| crystal | system | theory | remark | result |
|---|---|---|---|---|
| amorphous Al2O3 on amorphous InGaZnO4 | In atom (bonded to 4 O at 2.11 to 2.21 Å; 2.6 Å from the defect's centre; 0.4 Å into the amorphous Al2O3 from the interface) at an O vacancy with added 2 F (charge 0; 2.3 Å into the amorphous Al2O3 from the interface) in a stack | HSE06 ΔSCF | atoms' shifts narrowly missed their lab check; one small model of the interface; the band offset between the layers probably has the wrong sign | core-level In 3d binding-energy shift (relative to the mean line inside the amorphous InGaZnO4 without the defect) 0.65 eV |
| amorphous In-Ga-Zn oxide (In:Ga:Zn = 3:1:1) | In atom (neighbours O at 2.10, 2.12, 2.22, 2.29 and 2.33 Å; H at 1.90 Å; nearest metal In at 3.25 Å; 1.9 Å from the defect) at interstitial H (charge -1; as H on metal; nearest metals In at 1.9 Å, In at 2.0 Å, Zn at 2.7 Å, Ga at 2.9 Å and In at 3.4 Å) | r2SCAN ΔSCF | not checked against measurements; a learned potential made the glass; usually not the lowest form at this charge; without the cell's charged background, about 0.2 eV higher per unit of positive charge | core-level In 3d binding-energy shift (relative to its element's mean in the defect-free film) -0.30 eV |
| amorphous In-Zn mixed oxide with a molar In-to-Zn ratio of 2:1 | In atom (with a share of the trapped electrons; neighbours O at 2.10, 2.10 and 2.14 Å; nearest metal In at 2.84 Å; 1.42 Å from the defect) at an O vacancy (charge 0; the missing O was bonded to 4 In; nearest metals In at 1.4 Å, In at 2.0 Å, In at 2.4 Å, In at 2.8 Å and Zn at 3.7 Å) | HSE06 ΔSCF on r2SCAN geometries | not checked against measurements; a learned potential made the glass | core-level In 3d binding-energy shift (relative to its element's mean in the defect-free film) 0.12 eV |
| a-InGaZnO (In:Ga:Zn = 3:2:1) | metal with a share of the trapped electrons at an O vacancy (charge 0) | HSE06 ΔSCF on r2SCAN geometries | not checked against measurements; a learned potential made the glass; some sites may ionize in a larger cell; some sites aren't minima in HSE06; some sites include a lasting rearrangement of the glass | core-level In 3d binding-energy shift (relative to its element's mean in the defect-free film, mean over the 9 sites where it's bonded to 5 O) -0.45 eV |
| amorphous In-Ga mixed oxide with a molar In-to-Ga ratio of 2:1 | In atom (neighbours O at 2.06, 2.08, 2.10, 2.18 and 2.18 Å; nearest metal Ga at 3.01 Å; 3.03 Å from the defect) at interstitial H (charge +1; as a hydroxyl; nearest metals In at 2.5 Å, In at 2.6 Å, In at 2.8 Å, Ga at 2.9 Å and In at 3.0 Å) | LAK ΔSCF on r2SCAN geometries | not checked against measurements; a learned potential made the glass; includes a lasting rearrangement of the glass; without the cell's charged background, about 0.2 eV higher per unit of positive charge | core-level In 3d binding-energy shift (relative to its element's mean in the defect-free film) -0.24 eV |
| amorphous In-Ga mixed oxide with a molar In-to-Ga ratio of 3:1 | In atom (neighbours O at 2.08, 2.13, 2.14 and 2.16 Å; H at 1.85 Å; nearest metal In at 3.26 Å; 1.85 Å from the defect) at an O vacancy holding one H (charge +1; as H on metal; the missing O was bonded to 4 In; nearest metals In at 1.9 Å, In at 2.3 Å, In at 2.6 Å, In at 2.8 Å and In at 3.3 Å) | r2SCAN ΔSCF | not checked against measurements; a learned potential made the glass; without the cell's charged background, about 0.2 eV higher per unit of positive charge | core-level In 3d binding-energy shift (relative to its element's mean in the defect-free film) 0.35 eV |
| amorphous In-Zn mixed oxide with a molar In-to-Zn ratio of 5:1 | In atom (neighbours O at 2.12, 2.15, 2.19, 2.21, 2.32 and 2.37 Å; nearest metal Zn at 2.99 Å), defect-free, melt-quenched sample 4 | LAK ΔSCF on r2SCAN geometries | not checked against measurements; a learned potential made the glass | core-level In 3d binding-energy shift (relative to its element's mean in the defect-free film) 0.11 eV |
| a-InGaZnO (In:Ga:Zn = 2:1:3) | In atom (with a share of the trapped electrons; neighbours O at 2.17, 2.25, 2.26 and 2.42 Å; nearest metal Zn at 2.65 Å; 3.68 Å from the defect) at an O vacancy holding one H (charge -1; as H on metal; the missing O was bonded to 3 In and 1 Zn; nearest metals In at 2.0 Å, In at 2.1 Å, Zn at 2.4 Å, Zn at 3.2 Å and Zn at 3.2 Å) | LAK ΔSCF on r2SCAN geometries | not checked against measurements; a learned potential made the glass; it may ionize in a larger cell; metals trap two of the electrons, and in HSE06 such forms are almost never as stable as charge +1; includes a lasting rearrangement of the glass; without the cell's charged background, about 0.2 eV higher per unit of positive charge | core-level In 3d binding-energy shift (relative to its element's mean in the defect-free film) -0.61 eV |
| a-InGaZnO (In:Ga:Zn = 4:1:1) | In atom (neighbours O at 2.13, 2.14, 2.14 and 2.15 Å; H at 1.85 Å; nearest metal In at 3.28 Å; 1.85 Å from the defect) at interstitial H (charge -1; as H on metal; nearest metals In at 1.8 Å, In at 2.1 Å, Zn at 3.0 Å, In at 3.1 Å and In at 3.4 Å) | r2SCAN ΔSCF | not checked against measurements; a learned potential made the glass; usually not the lowest form at this charge; without the cell's charged background, about 0.2 eV higher per unit of positive charge | core-level In 3d binding-energy shift (relative to its element's mean in the defect-free film) -0.05 eV |
| a-InGaZnO (In:Ga:Zn = 1:4:1) | In atom (with a share of the trapped electrons; neighbours O at 2.25, 2.26, 2.28 and 2.28 Å; nearest metal Ga at 2.93 Å; 4.62 Å from the defect) at interstitial H (charge -1; as a hydroxyl; nearest metals Ga at 2.4 Å, In at 2.7 Å, Ga at 3.0 Å, Ga at 3.3 Å and Ga at 3.4 Å) | r2SCAN ΔSCF | not checked against measurements; a learned potential made the glass; metals trap two of the electrons, and in HSE06 such forms are almost never as stable as charge +1; includes a lasting rearrangement of the glass; without the cell's charged background, about 0.2 eV higher per unit of positive charge | core-level In 3d binding-energy shift (relative to its element's mean in the defect-free film) -0.21 eV |
| non-crystalline HfO$_{2}$ layer over a non-crystalline In$_{2}$O$_{3}$ underlayer | In atom (bonded to 4 O at 2.04 to 2.20 Å and 2 F at 2.30 to 2.37 Å; bonded to the added F; 4.4 Å into the amorphous In2O3 from the interface) at an O vacancy with added 2 F (charge 0; 5.5 Å into the amorphous In2O3 from the interface) in a stack | HSE06 ΔSCF | atoms' shifts narrowly missed their lab check; one small model of the interface; includes a wider rearrangement of the stack | core-level In 3d binding-energy shift (relative to the mean line inside the amorphous In2O3 without the defect) 0.27 eV |
| amorphous In-Zn oxide (In:Zn = 1:3) | In atom (neighbours O at 2.05, 2.12, 2.14, 2.18 and 2.24 Å; nearest metal Zn at 2.93 Å), defect-free, quenched sample 6 | LAK ΔSCF on r2SCAN geometries | not checked against measurements; a learned potential made the glass | core-level In 3d binding-energy shift (relative to its element's mean in the defect-free film) -0.04 eV |
| a-InGaZnO (In:Ga:Zn = 10:1:1) | In atom (neighbours O at 2.13, 2.15, 2.18, 2.36 and 2.41 Å; H at 1.84 Å; nearest metal In at 3.00 Å; 1.84 Å from the defect) at an O vacancy holding one H (charge -1; as H on metal; the missing O was bonded to 3 In; nearest metals In at 1.8 Å, In at 2.2 Å, In at 2.2 Å, In at 2.9 Å and In at 3.6 Å) | LAK ΔSCF on r2SCAN geometries | not checked against measurements; a learned potential made the glass; it may ionize in a larger cell; metals trap two of the electrons, and in HSE06 such forms are almost never as stable as charge +1; without the cell's charged background, about 0.2 eV higher per unit of positive charge | core-level In 3d binding-energy shift (relative to its element's mean in the defect-free film) 0.06 eV |